| formula | symmetry | functional | result |
|---|---|---|---|
| MgCd3Zn2Te6 | Cm | DFT-HSE06 | mean distance from Te to its 4 nearest neighbours 2.776 Å |
| Co4Sb4Te3S | P1 | DFT-r2SCAN | mean distance from Te to its 4 nearest neighbours 2.603 Å |
| Mg2Cd2Te3S | Cm | DFT-r2SCAN | mean distance from Te to its 4 nearest neighbours 2.804 Å; mean distance from S to its 4 nearest neighbours 2.556 Å |
| Mg2Cd2TeS3 | Cm | DFT-r2SCAN | mean distance from Te to its 4 nearest neighbours 2.746 Å; mean distance from S to its 4 nearest neighbours 2.529 Å |